Calculated properties

- atomic O adsorbed on Ru(0001) precovered with 7.5 O per nm², 1.59 nm² cell: rev-vdW-DF2 shortest O-Ru distance (adsorbate O, surface Ru) 2.02 Å